DFT results

According to r2SCAN, Cu2ZnGeTe4 in #121 has a density of 5.92 g/cm³, an energy above competing phases of 12 meV/atom, a cohesive energy of 3.01 eV/atom and a states at Fermi level of 0.04 per eV per atom. In experiments on Cu2ZnGeTe4 (I-42m), the density is 6.067 g/cm³ (stannite, 300 K, X-ray).
At the r2SCAN level, beta-GeTe shows a density of 6.23 g/cm³, an energy above competing phases of 70 meV/atom and a cohesive energy of 3.07 eV/atom. When it is measured, the density is 6.16 g/cm³ (cubic, 298 K). When GeTe (R3m) is measured, the cohesive energy is 589 kJ/mol (heats of formation).
At the r2SCAN level, Ti2Zn3Al3 in #47 shows a density of 5.19 g/cm³, an energy above competing phases of -6 meV/atom, a cohesive energy of 3.47 eV/atom and a states at Fermi level of 0.35 per eV per atom.
According to r2SCAN+rVV10, BaCuBi in P63/mmc has a density of 7.50 g/cm³, an energy above competing phases of 62 meV/atom, a cohesive energy of 3.64 eV/atom and a states at Fermi level of 0.04 per eV per atom.
At the r2SCAN level, Ba2YAg5Se6 in #12 shows a density of 6.32 g/cm³, an energy above competing phases of -5 meV/atom and a cohesive energy of 3.88 eV/atom.
According to r2SCAN, HoNiO3 perovskite in #62 has a density of 8.70 g/cm³ and an energy above competing phases of -62 meV/atom.
At the r2SCAN level, DyAuIn in #189 shows a density of 11.62 g/cm³, an energy above competing phases of -63 meV/atom and a states at Fermi level of 0.33 per eV per atom.
At the r2SCAN level, Pd2CrSe4 in #12 shows a density of 7.11 g/cm³, an energy above competing phases of 105 meV/atom, a cohesive energy of 3.54 eV/atom and a states at Fermi level of 0.56 per eV per atom.